First-principles data

Compound  Space group  expt.  Functional  Result
BiLiMg  #216  a = 6.73 Å (MgAgAs type)  DFT (PBEsol)  density ρ 5.884 g/cc; mean NN distance 2.803 Å; lattice constant a 6.473 Å; mean bond length between the Li site and its 8 nearest neighbours 2.803 Å
body-centered cubic Pb  -  Pb (Fm-3m): density = 11.3 g/cm³ (300 K)  DFT (PBEsol)  density ρ 11.55 g/cc; mean NN distance 3.383 Å; lattice constant a 3.906 Å; smallest separation between any lead atom and another atom 3.383 Å